When the gas-phase reaction Hf(CH3O)(MeCp)2(CH3) + SiH3OSiOSiH3 → Hf(Si(CH3)(OSiH3)2)(CH3O)(MeCp)2 (second reactant: a molecular model of a twofold Si, which is a silylene; surface modeled: silica) is calculated with ωB97X-D3(BJ), the Hirshfeld partial charge on Hf in the reaction product is 0.46 e and the q_Hirshfeld(Si) at the reaction site in the product is 0.30 e.